Y2MgZn23 in Cm | PBEsol | electronic DOS in a window of about ±0.4 eV centered on the Fermi energy: 0.227 states/eV per atom